Simulation summary

compound & space group & method & result \\
\hline
Ta2CAs & P6_3/mmc & r2SCAN meta-GGA & plasma frequency ω_p 5.52 eV; root mean square (RMS) electron velocity on the Fermi surface 7.74 ×10⁵ m/s; resistivity–mean free path product (ρλ) 12.8 ×10⁻¹⁶ Ω m²; smallest principal plasma frequency 5.23 eV; max. plasma freq. 6.07 eV; best-axis ρλ 11.1 ×10⁻¹⁶ Ω m² \\
Sr2Ag3ZnGe4 & P-4m2 & r2SCAN meta-GGA & average Bader charge of Sr 1.41 e; average Bader charge of Ag -0.44 e; average Bader charge of Zn 0.15 e; average Bader charge of Ge -0.41 e \\